Calculated properties

r²SCAN+rVV10 run on organosilicate glass (SiCOH) with CH2 as a quarter of its bridges (modelled as Si32C16O48H32), one HF molecule, at one cell's bottleneck, in a ring of 9 Si, 1 C and 8 O atoms, centred 2.17 Å from the nearest atom of the undisturbed glass, closest contact H to O 1.57 Å, at the transition state (remark: the glass is a bond-switching model) finished: guest harm. vib. freq. (highest, glass fixed) = 3380 cm⁻¹, harmonic wavenumber ν̃ of the 2nd highest guest mode in a rigid glass matrix = 910 cm⁻¹, harmonic wavenumber ν̃ of the 3rd highest guest mode in a rigid glass matrix = 680 cm⁻¹, 4th highest guest harmonic frequency in the frozen-host approximation = 310 cm⁻¹, 5th highest guest harmonic frequency in the frozen-host approximation = 210 cm⁻¹
DFT (r2SCAN) run on Mg+V co-substituted AlN in the zinc blende structure (cation site fractions: Mg 4.17%, V 2.08%), no applied stress, one SQS realization with cell contents Al45Mg2VN48 (remark: not checked against measurements) finished: a = 4.386 angstrom
hybrid DFT (HSE06) run on α-quartz SiO2 in P3_221, yttrium substitutional on silicon, charge +1, spin 1, about C1 symmetry, nucleus: O with 1 Si at 1.59 Å and 1 Y at 2.06 Å, 2.59 Å from the atom with the most spin (remark: a lower, rearranged state exists) finished: site-projected net spin of p character (PAW sphere) = 0.044 electrons
detailed balance with unit sticking on optB88-vdW//rev-vdW-DF2 run on SiFI3/δ-Ni2Si(100) (Ni-terminated, axes b < a < c) (remark: the same calculation in rev-vdW-DF2 missed its lab check on binding energies) finished: base-10 logarithm of the desorption rate constant in s⁻¹ at 200 °C = -1.3, base-10 logarithm of the desorption rate constant in s⁻¹ at 300 °C = 1.9, base-10 logarithm of the desorption rate constant in s⁻¹ at 400 °C = 4.1
harmonic transition-state theory on RPBE//rev-vdW-DF2 run on the reaction SiClN(CH3)2* → N(CH3)2* + SiCl* on Si-terminated Mo3Si(110) finished: base-10 logarithm of the forward reaction rate constant in s⁻¹ at 200 °C = 6.6, base-10 logarithm of the forward reaction rate constant in s⁻¹ at 300 °C = 7.7, base-10 logarithm of the forward reaction rate constant in s⁻¹ at 400 °C = 8.5, 300 °C reverse rate constant per site at unit coverages, log10(k/s⁻¹) = 9.2
HSE06+rVV10 on r²SCAN+rVV10 geometries run on one Co adatom on free-standing monolayer h-BN with a Stone-Wales defect, at its adsorption site for approach from above, sheet supercell of 72 atoms (remark: the atom heals the defect) finished: highest occupied eigenvalue aligned to the electrostatic vacuum potential on the atom's side = -4.26 eV, E_LUMO − E_vac (atom side) = -1.97 eV
DFT (r2SCAN) run on indium-doped AlN, hexagonal BN-like polymorph with planarity enforced, 8.33% cation-site doping, epitaxial constraint: wurtzite-phase (0001), biaxial strain +2%, single quasirandom configuration, Al44In4N48 (remark: not checked against measurements) finished: film energy relative to the wurtzite-type film = 332.9 meV per formula unit
r²SCAN on HSE06 geometries run on diamond cubic Si in Fd-3m, germanium-vacancy complex, charge +1, spin 1/2, about Cs symmetry, nucleus: Si with 3 Si at 2.34 Å, with the most spin (remark: sensitive to the k-mesh; rough, as it's sensitive to the k-mesh; the isotropic part lacks core polarization) finished: Fermi-contact hyperfine coupling a for silicon-29 = -372 MHz, axial component b of the ²⁹Si hyperfine tensor (A∥ = a + 2b) = -55.3 MHz
scalar-relativistic MP2 run on He + Y system (two neutral atoms in free space), collision treated classically, repulsive wall only, lowest state found, as a function of relative translational energy (remark: not checked against measurements) finished: transport cross-section σtr at E = 100 eV = 1.68 Å², transport cross-section σtr at E = 300 eV = 0.815 Å², transport cross-section σtr at E = 1000 eV = 0.307 Å², transport cross-section σtr at E = 3000 eV = 0.105 Å²
LAK on r²SCAN geometries run on amorphous Ga-Zn-O with Ga:Zn = 5:1, Ga atom (with a share of the trapped electrons; neighbours O at 1.87, 1.90 and 1.92 Å; nearest metal Ga at 2.47 Å; 3.35 Å from the defect) at interstitial H (charge -1; as a hydroxyl; nearest metals Ga at 2.4 Å, Ga at 2.4 Å, Zn at 2.9 Å, Ga at 2.9 Å and Ga at 3.3 Å) (remark: such values missed their lab check; a learned potential made the glass; metals trap two of the electrons, and in HSE06 such forms are almost never as stable as charge +1) finished: ⁷¹Ga C_Q = 27.7 MHz, EFG asymmetry parameter η = 0.40
hybrid DFT (HSE06) run on rhombohedral BaTiO3 in R3m, lanthanum substitutional on titanium (remark: a further charge may be stable; not checked against measurements) finished: highest stable charge state = 0.00 e, lowest stable defect charge state = -1 e
r²SCAN+rVV10 run on clean (110) surface of molybdenum, full inhibitor layer of methoxytrimethylsilane (bound by SiMe3(OMe) → SiC4H11O* + ½ H2), supercell area 1.54 nm², surface density 2.6 molecules per nm² (remark: this method missed its lab check on layers' densities and losses) finished: mean reaction energy per molecule = -1.19 eV, ΔEr of re-attaching the weakest-held molecule = -1.10 eV
r²SCAN+rVV10 run on clean Cu(111) surface after uptake of 6.1 I atoms/nm², removal of one surface atom as Cu(g), surface area of 0.66 nm² per cell (remark: not checked against measurements; an upper bound) finished: removal energy at the easiest site found, with any ligands taken from the surface = 4.75 eV
r²SCAN+rVV10 run on Mg+Si co-substituted GaN in the zinc blende structure (cation site fractions: Mg 12.5%, Si 12.5%), no applied stress, one SQS realization with cell contents Ga36Mg6Si6N48 finished: effective coordination number of N = 3.8, mean bond length at N sites = 1.916 angstrom
CCSD(T)//PBE0-D3(BJ) run on gas-phase reaction Te(OMe)2 + H2O → Te(OH)(OMe) + MeOH (remark: not checked against measurements; the barrier from the reactants' complex may be much higher) finished: single-step enthalpy barrier at 298 K from separated reactants = 54.9 kJ/mol
LAK run on interstitial H in a stack of monoclinic HfO2(010) between TiN(001) electrodes with 3.7 more O per nm², 2.2 Å from the electrode's outer plane at interface 1, 9.4×10¹³ per cm² (remark: one site in one model; not checked against measurements) finished: E_f at the electrode's EF (H2 molecule reference) = 0.16 eV